IrSiO4 [P21] by DFT-r2SCAN → mean atomic volume 11 Å³ per atom
Ag$_{2}$Cu$_{4}$O$_{4}$(SeO$_{3}$) [No. 2] by r2SCAN+rVV10 → mean atomic volume 12 Å³ per atom
MoGeBi [Pnma] by r2SCAN+rVV10 → mean atomic volume 21 Å³ per atom
Co$_{2}$Ni [No. 164] by r2SCAN+rVV10 → mean atomic volume 11 Å³ per atom